DFT results

HISS run on wurtzite GaN [P63mc], F on N's site next to Ge on Ga's site, net spin 1 μB at charge +2 and 0 μB at charge +1 (remark: one charge is never the lowest (negative U); the pair isn't bound at some charges; such barriers missed their lab check, and real ones can be far lower) finished: Marcus electron-capture barrier, q = +2 = 0.27 eV, classical activation energy for hole capture at charge +1, from the CC diagram = 0.17 eV, Marcus barrier for hole capture in charge state +1 = 0.14 eV
HISS run on wurtzite aluminum nitride [#186], Ir dopant on an Al site (Ir_Al), net spin 3 μB at charge -1 and 2 μB at charge -2 (remark: the carrier changes its orbital on the way; such barriers missed their lab check, and real ones can be far lower) finished: Marcus electron-capture barrier, q = -1 = 0.13 eV
DFT-HSE06 run on hexagonal lanthana, Sn dopant on a La site (Sn_La), net spin 0 μB at charge -1 and 1 μB at charge -2, in a metastable form at charge -1 (remark: one charge is never the lowest (negative U); one vibration describes it poorly; the host also self-traps holes; from an extrapolated curve; such barriers missed their lab check, and real ones can be far lower) finished: Marcus barrier for hole capture in charge state -2 = 1.66 eV
DD-r2SCAN run on zinc-blende gallium(III) arsenide, defect pair of a Zn dopant on a Ga site and an As monovacancy (Zn_Ga–V_As), net spin 0 μB at charge +2 and 1 μB at charge +1 (remark: one charge is never the lowest (negative U); other motions may carry the capture; such barriers missed their lab check, and real ones can be far lower) finished: Marcus electron-capture barrier, q = +2 = 0.10 eV
HISS run on zinc-blende CdTe [F-43m], vacancy of Cd, net spin 1 μB at charge -1 and 0 μB at charge -2 (remark: one charge is never the lowest (negative U); from an extrapolated curve; such barriers missed their lab check, and real ones can be far lower) finished: Marcus electron-capture barrier, q = -1 = 0.63 eV, classical activation energy for hole capture at charge -2, from the CC diagram = 0.15 eV, Marcus barrier for hole capture in charge state -2 = 0.04 eV
HISS run on α-quartz SiO2 [P3221], As on Si's site next to C on O's site, net spin 0 μB at charge -1 and 1 μB at charge -2, in a metastable form at charge -1 (remark: it has rearranged away from the named sites; one charge is never the lowest (negative U); the pair isn't bound at some charges; from an extrapolated curve; such barriers missed their lab check, and real ones can be far lower) finished: Marcus electron-capture barrier, q = -1 = 0.28 eV, Marcus barrier for hole capture in charge state -2 = 2.36 eV
DFT-HSE06 run on β-Si3N4 [P63/m], Si on N's site next to interstitial H, on the N site with 3 Si neighbours at a mean 1.74 Å, net spin 1 μB at charge +1 and 0 μB at charge 0 (remark: one charge is never the lowest (negative U); such barriers missed their lab check, and real ones can be far lower) finished: Marcus electron-capture barrier, q = +1 = 1.89 eV, Marcus barrier for hole capture in charge state 0 = 0.00 eV
HISS run on rutile stannic oxide [#136], Au dopant on a Sn site (Au_Sn), net spin 0 μB at charge +1 and 1 μB at charge 0 (remark: such barriers missed their lab check, and real ones can be far lower) finished: Marcus electron-capture barrier, q = +1 = 0.03 eV, classical activation energy for hole capture at charge 0, from the CC diagram = 0.26 eV, Marcus barrier for hole capture in charge state 0 = 0.21 eV
HISS run on zinc-blende indium(III) phosphide, Os dopant on an In site (Os_In), net spin 0 μB at charge +1 and 1 μB at charge 0 (remark: such barriers missed their lab check, and real ones can be far lower) finished: Marcus electron-capture barrier, q = +1 = 0.21 eV, classical activation energy for hole capture at charge 0, from the CC diagram = 1.15 eV, Marcus barrier for hole capture in charge state 0 = 0.99 eV
HISS run on α-aluminum oxide, Hg dopant on an Al site (Hg_Al), net spin 1 μB at charge 0 and 0 μB at charge -1 (remark: such barriers missed their lab check, and real ones can be far lower) finished: Marcus barrier for hole capture in charge state -1 = 0.14 eV
DD-r2SCAN run on c-indium(III) oxide, Br dopant on an O site (Br_O), net spin 1 μB at charge +2 and 0 μB at charge +1 (remark: from an extrapolated curve; such barriers missed their lab check, and real ones can be far lower) finished: Marcus electron-capture barrier, q = +2 = 0.43 eV
DFT-r2SCAN run on monoclinic gallium(III) oxide, Re dopant on a Ga site (Re_Ga), on the Ga site with 6 O neighbours at a mean 2.00 Å, net spin 2 μB at charge +2 and 3 μB at charge +1 (remark: the host also self-traps holes; such barriers missed their lab check, and real ones can be far lower) finished: Marcus barrier for hole capture in charge state +1 = 0.02 eV